Calculated properties

When CsCl-type LiPb (face: (1 0 0)) is calculated with r²SCAN+rVV10, the mean surface energy of the equilibrium shape is 0.58 J/m², the flatness of the equilibrium shape is 1, the elongation of the equilibrium shape is 1, the sphericity of the equilibrium shape is 0.97, the formation energy of a 5 nm particle is -0.212 eV per atom and the share of the equilibrium shape on {100} is 2 %.
When U2O2TeS (P4mm) is calculated with DFT (r2SCAN), the mean surface energy of the equilibrium shape is 0.57 J/m², the share of the equilibrium shape on its main form of face is 53 %, the flatness of the equilibrium shape is 2.89, the elongation of the equilibrium shape is 1, the sphericity of the equilibrium shape is 0.77 and the formation energy of a 5 nm particle is -2.494 eV per atom.
When C49 HfSi2 (Cmcm) is calculated with DFT (r2SCAN), the mean surface energy of the equilibrium shape is 1.58 J/m², the share of the equilibrium shape on its main form of face is 29 %, the flatness of the equilibrium shape is 1.19, the elongation of the equilibrium shape is 1.01, the sphericity of the equilibrium shape is 0.95 and the formation energy of a 5 nm particle is -0.359 eV per atom.
We ran DFT (r2SCAN) on LaTi3PbBi3 (Fmmm) and found that its mean surface energy of the equilibrium shape is 0.64 J/m², its share of the equilibrium shape on its main form of face is 54 %, its flatness of the equilibrium shape is 2.4, its elongation of the equilibrium shape is 1.03, its sphericity of the equilibrium shape is 0.80 and its formation energy of a 5 nm particle is -0.328 eV per atom.
When LiEuF3 (Pm-3m) is calculated with DFT (r2SCAN), the mean surface energy of the equilibrium shape is 0.56 J/m², the flatness of the equilibrium shape is 1, the elongation of the equilibrium shape is 1, the sphericity of the equilibrium shape is 0.92 and the formation energy of a 5 nm particle is -3.636 eV per atom.
When Li2RhIr (P-3m1) (face: (0 0 1)) is calculated with DFT (r2SCAN), the mean surface energy of the equilibrium shape is 1.58 J/m², the share of the equilibrium shape on its main form of face is 38 %, the flatness of the equilibrium shape is 1.17, the elongation of the equilibrium shape is 1, the sphericity of the equilibrium shape is 0.92 and the formation energy of a 5 nm particle is -0.047 eV per atom.
We ran DFT (r2SCAN) on Nd2P2SeS (P-1) and found that its mean surface energy of the equilibrium shape is 0.62 J/m², its share of the equilibrium shape on its main form of face is 43 %, its flatness of the equilibrium shape is 1.68, its elongation of the equilibrium shape is 1.04, its sphericity of the equilibrium shape is 0.82 and its formation energy of a 5 nm particle is -1.605 eV per atom.
We ran DFT (r2SCAN) on LaDy3V4O16 (P-4m2) and found that its mean surface energy of the equilibrium shape is 0.74 J/m², its share of the equilibrium shape on its main form of face is 67 %, its flatness of the equilibrium shape is 1, its elongation of the equilibrium shape is 1.74, its sphericity of the equilibrium shape is 0.84 and its formation energy of a 5 nm particle is -3.203 eV per atom.
When CsCl-type VMn (face: (1 0 0)) is calculated with r²SCAN+rVV10, the mean surface energy of the equilibrium shape is 2.62 J/m², the share of the equilibrium shape on its main form of face is 50 %, the flatness of the equilibrium shape is 1, the elongation of the equilibrium shape is 1, the sphericity of the equilibrium shape is 0.96 and the formation energy of a 5 nm particle is 0.030 eV per atom.
We ran DFT (r2SCAN) on calcium peroxide (C2/c) and found that its mean surface energy of the equilibrium shape is 0.68 J/m², its share of the equilibrium shape on its main form of face is 61 %, its flatness of the equilibrium shape is 1.27, its elongation of the equilibrium shape is 1.03, its sphericity of the equilibrium shape is 0.80 and its formation energy of a 5 nm particle is -2.076 eV per atom.
We ran DFT (r2SCAN) on scandium niobate (I41md) and found that its mean surface energy of the equilibrium shape is 0.97 J/m², its flatness of the equilibrium shape is 1 and its formation energy of a 5 nm particle is -3.220 eV per atom.
When matlockite-type yttrium oxychloride (face: (0 0 1)) is calculated with DFT (r2SCAN), the mean surface energy of the equilibrium shape is 0.37 J/m², the share of the equilibrium shape on its main form of face is 68 %, the flatness of the equilibrium shape is 5.08, the elongation of the equilibrium shape is 1, the sphericity of the equilibrium shape is 0.62 and the formation energy of a 5 nm particle is -3.348 eV per atom.
We ran DFT (r2SCAN) on Chevrel-phase AgMo6S8 and found that its mean surface energy of the equilibrium shape is 0.52 J/m², its share of the equilibrium shape on its main form of face is 69 %, its flatness of the equilibrium shape is 1, its elongation of the equilibrium shape is 1.07, its sphericity of the equilibrium shape is 0.88 and its formation energy of a 5 nm particle is -0.670 eV per atom.
We ran DFT (r2SCAN) on BaAlSiH (P3m1) (face: (0 0 1)) and found that its mean surface energy of the equilibrium shape is 0.90 J/m² and its flatness of the equilibrium shape is 1.
When TlGaF6 (R-3) is calculated with DFT (r2SCAN), the mean surface energy of the equilibrium shape is 0.67 J/m², the share of the equilibrium shape on its main form of face is 38 %, the flatness of the equilibrium shape is 1, the elongation of the equilibrium shape is 1.13, the sphericity of the equilibrium shape is 0.94 and the formation energy of a 5 nm particle is -2.370 eV per atom.
When Hg2Zr5N4 (R-3m) is calculated with DFT (r2SCAN), the mean surface energy of the equilibrium shape is 1.08 J/m², the share of the equilibrium shape on its main form of face is 63 %, the flatness of the equilibrium shape is 1.7, the elongation of the equilibrium shape is 1, the sphericity of the equilibrium shape is 0.81 and the formation energy of a 5 nm particle is -1.304 eV per atom.
We ran DFT (r2SCAN) on ordered Ba0.5Ca0.5O (R-3m) and found that its mean surface energy of the equilibrium shape is 0.43 J/m², its share of the equilibrium shape on its main form of face is 100 %, its flatness of the equilibrium shape is 1, its elongation of the equilibrium shape is 1.02, its sphericity of the equilibrium shape is 0.81 and its formation energy of a 5 nm particle is -2.820 eV per atom.
When YSbTe (I4/mmm) (face: (0 0 1)) is calculated with r²SCAN+rVV10, the mean surface energy of the equilibrium shape is 0.61 J/m², the share of the equilibrium shape on its main form of face is 34 %, the flatness of the equilibrium shape is 1.24, the elongation of the equilibrium shape is 1, the sphericity of the equilibrium shape is 0.87 and the formation energy of a 5 nm particle is -1.137 eV per atom.
We ran DFT (r2SCAN) on strontium zinc oxysulfide (P63mc) and found that its mean surface energy of the equilibrium shape is 0.71 J/m², its flatness of the equilibrium shape is 1 and its formation energy of a 5 nm particle is -1.929 eV per atom.
When Ta6AsSe (P21/m) is calculated with DFT (r2SCAN), the mean surface energy of the equilibrium shape is 1.33 J/m², the share of the equilibrium shape on its main form of face is 50 %, the flatness of the equilibrium shape is 1.9, the elongation of the equilibrium shape is 1.28, the sphericity of the equilibrium shape is 0.81 and the formation energy of a 5 nm particle is -0.118 eV per atom.
We ran DFT (r2SCAN) on TmScS3 (R-3) and found that its mean surface energy of the equilibrium shape is 0.52 J/m², its share of the equilibrium shape on its main form of face is 51 %, its flatness of the equilibrium shape is 2.05, its elongation of the equilibrium shape is 1, its sphericity of the equilibrium shape is 0.80 and its formation energy of a 5 nm particle is -2.160 eV per atom.
We ran DFT (r2SCAN) on zircon-type TmAsO4 and found that its mean surface energy of the equilibrium shape is 0.92 J/m², its share of the equilibrium shape on its main form of face is 62 %, its flatness of the equilibrium shape is 1, its elongation of the equilibrium shape is 1.68, its sphericity of the equilibrium shape is 0.85 and its formation energy of a 5 nm particle is -2.560 eV per atom.
When Li2MgO2 (P-3m1) (face: (0 0 1)) is calculated with DFT (r2SCAN), the mean surface energy of the equilibrium shape is 0.75 J/m², the share of the equilibrium shape on its main form of face is 62 %, the flatness of the equilibrium shape is 1.66, the elongation of the equilibrium shape is 1, the sphericity of the equilibrium shape is 0.81 and the formation energy of a 5 nm particle is -2.291 eV per atom.
When EuBeAsF (R-3m) is calculated with DFT (r2SCAN), the mean surface energy of the equilibrium shape is 0.41 J/m², the share of the equilibrium shape on its main form of face is 76 %, the flatness of the equilibrium shape is 1.1, the elongation of the equilibrium shape is 1, the sphericity of the equilibrium shape is 0.84 and the formation energy of a 5 nm particle is -1.919 eV per atom.